Simulation summary

Calculations on Zn₃HgSe₂Te₂ [R3m, no. 160] (uniaxial [11̄00] strain of +2%, laterally clamped) with Stillinger-Weber (force field) yield a lowest ω_opt(Γ) (< 0 if imaginary) of 37.27 cm⁻¹.

With GGA-PBEsol, we obtain for SnCu₄Ni [F4̄3m, no. 216] a lowest ω_opt(Γ) (< 0 if imaginary) of 27.92 cm⁻¹.

Calculations on WRuSi2 [P-6m2] with BEEF-vdW yield a lowest ω_opt(Γ) (< 0 if imaginary) of 155.2 cm⁻¹.

Calculations on Fe₄TiHf [F4̄3m, no. 216] with SevenNet-0 (machine-learned potential) yield a lowest ω_opt(Γ) (< 0 if imaginary) of 106.5 cm⁻¹.

Calculations on MgBaSe₂ [Cmcm, no. 63] with SevenNet-l3i5 (machine-learned potential) yield a lowest ω_opt(Γ) (< 0 if imaginary) of -35.34 cm⁻¹.

With DFT-LDA, we obtain for HgSe [P3₂21, no. 154] a lowest ω_opt(Γ) (< 0 if imaginary) of 28.65 cm⁻¹.

With GGA-PBEsol, we obtain for SnZn₂SrSi [I4mm, no. 107] a lowest ω_opt(Γ) (< 0 if imaginary) of -54.61 cm⁻¹.

Calculations on CsHS [P2₁/m, no. 11] (ε_biax = +0.5% in the (010) plane) with r2SCAN meta-GGA yield a lowest ω_opt(Γ) (< 0 if imaginary) of 22.29 cm⁻¹, a mean electronic dielectric constant ε∞ of 2.680 and a n_avg (long-wavelength limit, mean over directions) of 1.637.

With PET-OMat-S (machine-learned potential), we obtain for Cu₂PbSrP₂ [P3̄m1, no. 164] a lowest ω_opt(Γ) (< 0 if imaginary) of 54.48 cm⁻¹.

Calculations on AlCrBi₂O₆ [R3, no. 146] with HSE06 hybrid DFT yield a lowest ω_opt(Γ) (< 0 if imaginary) of 78.43 cm⁻¹.

Calculations on RbK2ReO4 [I-4] (-0.8% biaxial strain in the (001) plane) with GGA-PBEsol yield a lowest ω_opt(Γ) (< 0 if imaginary) of 71.00 cm⁻¹.

Calculations on Mn₄Mg₄Si₃Ge [I4mm, no. 107] (under uniaxial strain of +1.5% in the [110] direction) with PET-OMat-S (machine-learned potential) (remark: not the ground state) yield a lowest ω_opt(Γ) (< 0 if imaginary) of 113.3 cm⁻¹.

With rVV10, we obtain for Ti₂PtHfS₈ [P3m1, no. 156] a lowest ω_opt(Γ) (< 0 if imaginary) of 20.89 cm⁻¹.

With GGA-PBEsol, we obtain for RbClF₂ [R3̄m, no. 166] (in the CsClF₂ lattice) a lowest ω_opt(Γ) (< 0 if imaginary) of 49.40 cm⁻¹, a mean electronic dielectric constant ε∞ of 1.926, a n_avg (long-wavelength limit, mean over directions) of 1.388 and a linear birefringence (e-ray index minus o-ray index) of 0.212.

With GGA-PBEsol, we obtain for Ti₃C [Cmmm, no. 65] a lowest ω_opt(Γ) (< 0 if imaginary) of 189.2 cm⁻¹.

With r2SCAN+D3(BJ), we obtain for ScI₃ [R3̄, no. 148] (biaxially strained by +3% in the (0001) plane, cell otherwise fixed) a lowest ω_opt(Γ) (< 0 if imaginary) of 41.42 cm⁻¹.